formula & symmetry & case & theory & calculated VBM–CBM gap [eV] \\
\hline
In₄Ga₂AlAs₇ & C2 & +1.6% equibiaxial strain in (001) & HSE12s & 0.8 \\
PdNi₁₂Ag₃ & P4/mmm & - & HSE & 0.0 \\